{"formula": "CdHg2Zn2S5", "sg": "R3m", "xc": "PET-OMAD-S (machine-learned potential)", "formation energy per atom [eV/atom]": -0.50}
{"formula": "Na4Be4AsP3", "sg": "Imm2", "xc": "DFT (PBEsol)", "formation energy per atom [eV/atom]": -0.43}
{"formula": "Y2ZrIr3", "sg": "P-3m1", "xc": "N12", "formation energy per atom [eV/atom]": -0.76}
{"formula": "MgBi2F8", "sg": "C2/m", "xc": "hybrid DFT (HSE06)", "formation energy per atom [eV/atom]": -2.78}
{"formula": "MgCdZn5Te7", "sg": "R3m", "xc": "DFT (PBEsol)", "formation energy per atom [eV/atom]": -0.44}
{"formula": "LiAl2TaO6", "sg": "Pnnm", "xc": "DFT (r2SCAN)", "formation energy per atom [eV/atom]": -3.00}
{"formula": "PbLaAgSeTe2", "sg": "Cmcm", "xc": "vdW-DF-cx", "remark": "doubtful: it includes the strain energy of another functional's geometry", "formation energy per atom [eV/atom]": -0.85}
{"formula": "Rb2LaScS4", "sg": "P-3m1", "xc": "PET-MAD-S 1.6 (machine-learned potential)", "formation energy per atom [eV/atom]": -2.08}
{"formula": "TaIr", "sg": "Pnma", "xc": "PET-OMat-S (machine-learned potential)", "formation energy per atom [eV/atom]": -0.60}
{"formula": "SrMg2InSn", "sg": "I4mm", "xc": "DFT (PBEsol)", "formation energy per atom [eV/atom]": -0.42}
{"formula": "Mg6SnPbNF", "sg": "F-43m", "xc": "DFT (r2SCAN)", "formation energy per atom [eV/atom]": -0.78}
{"formula": "Rb2TiCl2Br4", "sg": "C2/m", "xc": "DFT-LDA", "remark": "doubtful: it includes the strain energy of another functional's geometry", "formation energy per atom [eV/atom]": -1.85}
{"formula": "Ag2Cu5Al", "sg": "I4/mmm", "xc": "DFT (r2SCAN)", "formation energy per atom [eV/atom]": 0.02}
{"formula": "Cu2CdGeS2Se2", "sg": "Fmm2", "xc": "DFT (r2SCAN)", "formation energy per atom [eV/atom]": -0.47}
{"formula": "WMoSi2", "sg": "Imm2", "xc": "vdW-DF-cx", "remark": "doubtful: it includes the strain energy of another functional's geometry", "formation energy per atom [eV/atom]": -0.20}
{"formula": "Ba2Sr2ZnCd", "sg": "Amm2", "xc": "vdW-DF-C09", "formation energy per atom [eV/atom]": -0.14}
{"formula": "BaRh2Ga", "sg": "R-3m", "xc": "DFT (PBEsol)", "formation energy per atom [eV/atom]": -0.41}
{"formula": "Sc2TiRh3", "sg": "P4/mmm", "xc": "PET-OMat-S (machine-learned potential)", "formation energy per atom [eV/atom]": -0.90}
{"formula": "Mg2NbN3", "sg": "C2/c", "xc": "DFT-LDA", "formation energy per atom [eV/atom]": -1.52}
{"formula": "VReS3Te", "sg": "P3m1", "xc": "rVV10", "formation energy per atom [eV/atom]": -0.52}
{"formula": "Zr6PtBiSb", "sg": "P-6", "xc": "hybrid DFT (HSE06)", "formation energy per atom [eV/atom]": -0.76}
{"formula": "BaCaZn2Si2", "sg": "P-3m1", "xc": "PET-OMAD-S (machine-learned potential)", "formation energy per atom [eV/atom]": -0.43}
{"formula": "Ti4S3O3", "sg": "C2", "xc": "DFT-LDA", "remark": "doubtful: it includes the strain energy of another functional's geometry", "formation energy per atom [eV/atom]": -2.30}
{"formula": "Mo2SSe3", "sg": "C2/m", "xc": "rVV10", "formation energy per atom [eV/atom]": -0.68}